Formula	System	Method	Remark	Computed mean energy of the lowest impurity band in the gap (above the valence band edge) [eV]	Computed bottom of the lowest impurity band in the gap (above the valence band edge) [eV]	Computed top of the lowest impurity band in the gap (above the valence band edge) [eV]	Filling of the lowest impurity band in the gap [%]	Share on Se of the lowest impurity band in the gap [%]	Share on Se's neighbors of the lowest impurity band in the gap [%]
SnO2 (P42/mnm) doped on the O site at an atomic ratio Se/(Se+O) of 2.08% (1.1×10²¹ cm⁻³)	periodic array of neutral dopants, at the undoped r2SCAN lattice, site symmetry m, no spin-orbit coupling	TASK on r2SCAN geometries	not checked against measurements; another form is close in energy, and other methods may prefer it	0.30	0.25	0.37	100	24	9